Computed values

[r2SCAN] CaCu5-type Co5Th, (30-31)-oriented surface: WF = 3.7 eV
[HSE06] samarium pyrogermanate pyrochlore (remark: 4f levels left out): calculated minimum vertical gap between the valence and conduction bands = 4.84 eV, calculated band gap including spin-orbit coupling = 4.66 eV